IrRhAl (space group P3m1) by MACE-MPA-0 (machine-learned potential) → bulk modulus 222 GPa